{"compound": "Sb4Te3Se3", "space_group": "R3m", "method": "r2SCAN+rVV10", "volume [Å³/atom]": 30.0}
{"compound": "CuAu-ordered GaAlAs2", "space_group": "P-4m2", "method": "HSE06 hybrid DFT", "calculated band gap [eV]": 1.84}
{"compound": "Ca1 F6 Sn1", "space_group": "Fm-3m, cubic", "method": "HSE06 hybrid DFT", "calculated band gap [eV]": 8.14}
{"compound": "ordered Sr0.5Ca0.5F2", "space_group": "Cmc2_1, orthorhombic", "method": "AFQMC on cohesion (with the RPA's size correction)", "cohesive energy by AFQMC [eV per atom]": 5.255, "share of the cohesive energy that comes from correlation [%]": 23}
{"compound": "Mg3 Ni1 O4", "space_group": "Pm-3m, cubic", "system": "transition: Néel", "method": "r2SCAN+U fit to orders", "mean-field Néel temperature by the fit to orders [K]": 496, "Curie-Weiss temperature by the fit to orders [K]": -573, "magnon bandwidth by the fit to orders [meV]": 126, "magnon speed by the fit to orders [km/s]": 46.4}
{"compound": "Cd2 Hg1 Te3", "space_group": "Cc, monoclinic", "method": "GW (G₀W₀@r2SCAN)", "calculated band gap [eV]": 1.01}
{"compound": "Cu8 Hf1 Mg3", "space_group": "P3m1, trigonal", "method": "r2SCAN meta-GGA", "volume [Å³/atom]": 14.0}
{"compound": "CaIn3", "space_group": "Pm-3m", "method": "the RPA on formation and cohesion (on r2SCAN's orbitals)", "cohesive energy by the RPA [eV per atom]": 2.55}